DFT results

m-zirconium(IV) oxide, nearest-neighbor N_O–H_i pair, 0 charge state, on the oxygen site with 3 zirconium neighbors between 2.05 and 2.16 Å by r2SCAN (remark: such values missed their lab check, which had only other elements) => initial-state Zr 3d binding-energy shift from the perfect crystal (one atom 2.2 Å from the defect's centre) -0.17 eV, initial-state Zr 3d binding-energy shift from the perfect crystal (one atom 2.3 Å from the defect's centre) -0.15 eV, initial-state Zr 3d binding-energy shift from the perfect crystal (one atom 2.4 Å from the defect's centre) -0.15 eV, initial-state Zr 3d binding-energy shift from the perfect crystal (mean over 2 atoms 3.2 Å from the defect's centre) -0.01 eV
HfZrO4 (Pc), Si on Hf's site next to interstitial H, polar orthorhombic phase, Hf and Zr in alternate (001) planes, charge -1 by r2SCAN (remark: such values missed their lab check, which had only other elements) => initial-state Zr 3d binding-energy shift from the perfect crystal (one atom 3.4 Å from the defect's centre) -0.28 eV, initial-state Zr 3d binding-energy shift from the perfect crystal (one atom 3.5 Å from the defect's centre) -0.26 eV, initial-state Hf 4f binding-energy shift from the perfect crystal (one atom 3.6 Å from the defect's centre) -0.42 eV, initial-state Zr 3d binding-energy shift from the perfect crystal (one atom 3.8 Å from the defect's centre) 0.07 eV, initial-state Hf 4f binding-energy shift from the perfect crystal (one atom 3.8 Å from the defect's centre) 0.01 eV